Simulation summary

## 2H-MoS2 [P63/mmc], interstitial N
hybrid DFT (HSE06) results
nearest-neighbor N-S distance (charge state 0): 1.64 angstrom
nearest-neighbor N-S distance (charge state -1): 1.65 angstrom